Computed values

A La-on-Eu substitution in EuMg2Sb2 in No. 164 (1 in every 6 substituted) was studied in HSE, where its D(E) averaged from about 0.4 eV below to about 0.4 eV above E_F equals 0.141 states/eV per atom, its near-E_F spin polarization equals 19.19 %, its total magnetization of the cell equals 35.24 μ_B and its maximum local spin moment equals 6.951 μ_B. An Ag-on-Pt substitution in SrPtGa3 in No. 107 (1 in every 5 substituted) was studied in r²SCAN, where its D(E) averaged from about 0.4 eV below to about 0.4 eV above E_F equals 0.389 states/eV per atom. Within GGA-PBEsol, HfFe2Al in No. 123 is found to have a D(E) averaged from about 0.4 eV below to about 0.4 eV above E_F of 1.059 states/eV per atom, a near-E_F spin polarization of -40.21 % and a maximum local spin moment of 0.435 μ_B. Within BLYP, a Cu-on-Cr substitution in C15 TiCr2 (1 in every 16 substituted) is found to have a D(E) averaged from about 0.4 eV below to about 0.4 eV above E_F of 0.916 states/eV per atom.